We ran r2SCAN+rVV10//rev-vdW-DF2 on *CNH2 → *CNH + *H on theta-CuAl2(001) (Al-terminated) (remark: not checked against measurements) and found that its reaction energy (each species adsorbed separately) is 0.27 eV.
When the conversion of adsorbed CH3C(C)CHC(C)CH3 and adsorbed oxygen into adsorbed CH3C(C)CHC(C)CH2 and adsorbed OH on Ru(0001) is calculated with r2SCAN+rVV10//rev-vdW-DF2 (remark: not checked against measurements), the reaction energy (each species adsorbed separately) is 0.80 eV.